According to HSE06 ΔSCF on r²SCAN geometries, a Zn atom (neighbours O at 1.86, 1.92 and 2.14 Å; H at 1.70 Å; nearest metal In at 2.97 Å; 1.7 Å from the defect) at an O vacancy holding one H (charge +1; as H on metal; the missing O was bonded to 1 In and 3 Zn; nearest metals Zn at 1.8 Å, Zn at 2.0 Å, In at 2.2 Å, Zn at 2.6 Å and Ga at 3.3 Å) in amorphous InGaZnO4 (remark: not checked against measurements; a learned potential made the glass; without the cell's charged background, about 0.2 eV higher per unit of positive charge) has a core-level Zn 2p binding-energy shift (relative to its element's mean in the defect-free film) of 0.32 eV.